## TaSi2 (P6222, no. 180), Mn diffusing by the vacancy mechanism, replacing tantalum, with a tantalum-site vacancy as its partner
r²SCAN results
remark: not checked against measurements
Eb(solute–vacancy), with Eb > 0 for attraction: 0.10 eV

## Mo2N (I41/amd), Ti migration by the vacancy mechanism, on Mo's site, paired with a vacancy of Mo
optB86b-vdW on r²SCAN geometries results
remark: not checked against measurements; the host's order may not be its lowest; the perfect host can distort, which makes this less sure; may not be converged with the cell's size
Eb(solute–vacancy), with Eb > 0 for attraction: -0.27 eV

## Al3Sc (Pm-3m), Ru migration by the vacancy mechanism, on Al's site, paired with a vacancy of Al
r²SCAN results
remark: not checked against measurements
Eb(solute–vacancy), with Eb > 0 for attraction: -0.02 eV

## CuAl2 (I4/mcm, no. 140), Ga diffusing by the vacancy mechanism, replacing aluminum, with an aluminum-site vacancy as its partner
optB86b-vdW on r²SCAN geometries results
remark: not checked against measurements
Eb(solute–vacancy), with Eb > 0 for attraction: 0.07 eV

## TaC (Fm-3m, no. 225), Cu diffusing by the vacancy mechanism, replacing tantalum, with a tantalum-site vacancy as its partner
r²SCAN results
remark: not checked against measurements
Eb(solute–vacancy), with Eb > 0 for attraction: -0.14 eV

## TiAlN2 (I41/amd, no. 141), Si diffusing by the vacancy mechanism, ordered compound, not a random alloy, X_N–V_N pair (X = migrating atom)
PBEsol on r²SCAN geometries results
remark: not checked against measurements
Eb(solute–vacancy), with Eb > 0 for attraction: 0.62 eV

## WSi2 (I4/mmm, no. 139), Au diffusing by the vacancy mechanism, replacing silicon, with a silicon-site vacancy as its partner
PBEsol on r²SCAN geometries results
remark: not checked against measurements; may not be converged with the cell's size
Eb(solute–vacancy), with Eb > 0 for attraction: -0.19 eV

## MoN (Pnma, no. 62), Ni diffusing by the vacancy mechanism, on the Mo site, paired with a V_Mo, axes b < c < a
r²SCAN results
remark: not checked against measurements; the perfect host can distort, which makes this less sure
Eb(solute–vacancy), with Eb > 0 for attraction: 0.21 eV

## TiAl3 (I4/mmm, no. 139), In diffusing by the vacancy mechanism, replacing aluminum, with an aluminum-site vacancy as its partner
r²SCAN results
remark: not checked against measurements
Eb(solute–vacancy), with Eb > 0 for attraction: 0.20 eV

## VN (P-6m2, no. 187), Cu diffusing by the vacancy mechanism, replacing vanadium, with a vanadium-site vacancy as its partner
optB86b-vdW on r²SCAN geometries results
remark: not checked against measurements; a structure wasn't relaxed in its final electronic state
Eb(solute–vacancy), with Eb > 0 for attraction: 0.32 eV

## HfN (Fm-3m, no. 225), Li diffusing by the vacancy mechanism, replacing hafnium, with a hafnium-site vacancy as its partner
optB86b-vdW on r²SCAN geometries results
remark: not checked against measurements
Eb(solute–vacancy), with Eb > 0 for attraction: 0.00 eV

## WC (P-6m2, no. 187), Mo diffusing by the vacancy mechanism, replacing tungsten, with a tungsten-site vacancy as its partner
optB86b-vdW on r²SCAN geometries results
remark: not checked against measurements
Eb(solute–vacancy), with Eb > 0 for attraction: 0.04 eV